Computed values

Within r2SCAN+rVV10, RbHgSnTe3 (space group Cmcm) is found to have a perceptual lightness L* of 67, an a* (CIELAB colour) of -2, a b* of 2 and a CIELAB chroma of 2. Hf2CoRh (space group P4/mmm) was studied in r2SCAN, where its perceptual lightness L* equals 72, its a* (CIELAB colour) equals 5, its b* equals -2 and its CIELAB chroma equals 5.